Simulation summary

BaMn2P2 in I4/mmm was studied in DFT-LDA, where its incompressibility equals 100 GPa.